DFT results

Calculations on the gas-phase dissociative ionization e⁻ + HfCl2(OtBu) → HfCl(OtBu)⁺ + Cl + 2 e⁻ with PBE0-D3(BJ)//ωB97X-D3(BJ) (remark: not checked against measurements) yield a thermochemical threshold energy at 0 K of 11.70 eV. Calculations on the aqueous cleavage of the Si-Si bond of Si(OH)-Si at a corner of a ten-atom cage cut from silicon and capped with H, as on a (111) face (a cluster model of silicon) by water (3 further explicit waters, in pure water, an alternative to the lowest path found, direct path with no adduct) with ωB97M-V/C-PCM//B3LYP-D4 (remark: this method missed its lab check) yield a Gibbs energy barrier at 25 °C (largest rise from the reactants or any minimum reached first) of 113.6 kJ/mol. Calculations on the initial uptake of bis(ethylcyclopentadienyl)ruthenium after the inhibitor CF3COOH (100 Pa; a layer with a one-molecule gap in each cell wherever it stays) on bare Ru(0001) vs. amorphous Si₃N₄ (4.3 nm⁻² NH₂, 4.3 nm⁻² NH) (p_precursor = 10 Pa) with transition-state theory on r2SCAN+rVV10 (no better than guessing on published processes) (remark: this method missed its lab check on sticking probabilities; first steps on ideal surfaces, not a film's selectivity; one patch of a glass that a learned potential made; the slab has a lower form; this approach missed its lab check on selectivity; uptake on Si3N4 may be too high) yield a log10 of the uptake rate on Ru(0001) over that on Si3N4 (150 °C) of 15.8. Calculations on a Si dangling bond (backed by two N and one O) near the interface of Si4O5N2 on Si(001) (1.9 Å into the amorphous Si4O5N2 from interface 1, total charge 0, reaction: Si• + HCl → Si-Cl + H) with HISS + transition-state theory with a kT/h prefactor (remark: one path at one site in one model; an end point may not be fully relaxed; not checked against measurements) yield a log10 of the zero-point-corrected forward rate per second (at 125 °C) of 2.6, a log10 of the zero-point-corrected forward rate per second (at 400 °C) of 7.0, a log10 of the zero-point-corrected reverse rate per second (at 125 °C) of 3.6 and a log10 of the zero-point-corrected reverse rate per second (at 400 °C) of 7.7. Calculations on the etch step (*O)SiF3 + PF5(g) → *OPF4 + SiF4(g) (PF5 breaking the last Si-O back bond; once the site has reacted with 2 HF) on α-cristobalite SiO2(101) with 4.9 single silanols per nm² (1.63 nm² cell) with HSE06-D3(BJ)//r2SCAN+rVV10 (remark: r2SCAN+rVV10 missed its lab check on barriers) yield an activation barrier (from the adsorbed state) of 2.00 eV, a transition-state energy (relative to the separated reactants) of 1.66 eV, a reverse barrier (from the adsorbed products) of 2.04 eV and an overall barrier (largest rise from any state to a later one, desorption included) of 2.00 eV. With transition-state theory with Eckart tunneling on ωB97M-V//ωB97X-D3(BJ), we obtain for the gas-phase reaction Al(CH3CH(CH3)O)(CH3)2 + SiH(NH2)3 → AlH(CH3)2 + Si(NH2)3(OCH(CH3)2) (second reactant: a molecular model of a hydride on nitride; surface modeled: silicon nitride) (remark: not checked against measurements; overstated, as the saddle lies below the reactants) a log10 of the reaction probability per collision (100 °C, high-pressure limit) of -7.1, a log10 of the reaction probability per collision (200 °C, high-pressure limit) of -7.2, a log10 of the reaction probability per collision (300 °C, high-pressure limit) of -7.3 and a log10 of the reaction probability per collision (400 °C, high-pressure limit) of -7.3. With PBEsol ΔSCF on r2SCAN+rVV10 geometries, we obtain for a Cl atom (bonded to Ta, and to Cu of the surface; one of 4 alike) of intact adsorbed TaCl5 on adsorbate-free Cu(111) (coverage = 1.14/nm2) (remark: not checked against measurements) a core-level Cl 2p3/2 binding-energy shift (relative to Cl bonded to Ta in gaseous TaCl5, 2.32 Å from its heavy neighbour, after adding the adsorbate-free surface's work function) of -1.88 eV. Calculations on the aqueous cleavage of the Si-Si bond of Si(SiH3)(CH3)(OH)-SiH3 (a cluster model of silicon with carbon) by F⁻ (3 additional explicit water molecules, 1 M etchant, associative mechanism) with ωB97M-V/C-PCM//B3LYP-D4 (remark: this method missed its lab check) yield a Gibbs energy of the product complex relative to the separated reactants (25 °C) of -68.8 kJ/mol. With HSE06, we obtain for interstitial H near the interface of amorphous HfO2 on amorphous In3GaZn2O8 (3.6 Å into the amorphous In3GaZn2O8 from interface 2, bonded to 1 O at charge +1, bonded to 1 Ga + 1 In at charge -1) (remark: one site in one model; shallow levels aren't counted) a stable charge across the gap of amorphous In3GaZn2O8 of 1 e. With r2SCAN, we obtain for polar orthorhombic (Pca21) Hf0.5Zr0.5O2 with Ce on 25% of the cation sites (stress-free, one quasi-random Hf12Zr12Ce8O64 cell, uniform polarization reversal with oxygen crossing the cation planes, through Pbcm) (remark: not checked against measurements) a switching barrier of 150.2 meV per formula unit, an energy of the reversed state relative to the start, with the dopants left in place of 1.8 meV per formula unit and a spontaneous polarization (half the charge switched along c) of 77.2 μC/cm². With r2SCAN with half a core hole, we obtain for an O atom (neighbours Zn at 1.86 Å (which has 4 O), In at 2.12 Å (5 O), In at 2.20 Å (6 O), Zn at 2.28 Å (5 O)) in amorphous mixed oxide of indium, gallium and zinc in the atomic proportions 5:1:3 (defect-free quenched configuration #1, spectral broadening 1 eV, measured ZnO peak used as the energy calibration standard) (remark: not checked against measurements; a learned potential made the glass) a peak cross-section of the O K-edge absorption (1st of 3 peaks) of 1.21 Mb, a peak cross-section of the O K-edge absorption (2nd of 3 peaks) of 0.86 Mb and a peak cross-section of the O K-edge absorption (3rd of 3 peaks) of 0.44 Mb. With RPBE ΔSCF on r2SCAN+rVV10 geometries, we obtain for a Nb atom (bonded to 5 N) of gaseous pentakis(dimethylamido)niobium (Nb(NMe2)5) (isolated-molecule calculation) (remark: its lab check passed, but lacked some of these elements; less sure for a transition metal in a compound) a core-level Nb 3d5/2 binding-energy shift (relative to Nb bonded to 5 Cl in gaseous NbCl5) of -4.36 eV.